Calculated properties

According to B3LYP-D4/C-PCM with 12 explicit outer waters, the monoanion [AgCl2]⁻ in water solution (linear, singlet) has a ⟨d(Ag–Cl)⟩ of 2.401 Å, a n_HB donated to outer-shell waters of 0.00 and a number of hydrogen bonds accepted from outer-sphere water molecules of 5.

According to B3LYP-D4/C-PCM with 12 explicit outer waters, the monoanion [AgCl(OH)]⁻ in water solution (linear, singlet) has a ⟨d(Ag–Cl)⟩ of 2.383 Å, a d_avg(Ag–OH) of 2.110 Å, a n_HB donated to outer-shell waters of 0.00 and a number of hydrogen bonds accepted from outer-sphere water molecules of 4.